orthorhombic Na2TeO3 (space group Pma2)
functional: rVV10
formation energy: -1.55 eV/atom
observed: Na2TeO3 (P21/c): formation enthalpy = -1003 kJ/mol

monoclinic HfTaC2 (space group Cm)
functional: PBEsol
density of states within about 0.4 eV of the Fermi level: 0.260 states/eV per atom

MgAgAuSn (space group F-43m)
functional: revPBE+D3(BJ)
formation energy: -0.26 eV/atom

tetragonal NbAl2 (space group I4/mmm), under an applied pressure of 6 GPa
functional: PBEsol
lattice constant a: 3.048 Å
lattice constant c: 9.984 Å
density: 5.259 g/cm³
mean distance to the nearest neighbour: 2.691 Å
shortest distance from Nb to its first shell of neighbours: 2.755 Å
longest distance from Nb to its first shell of neighbours: 3.275 Å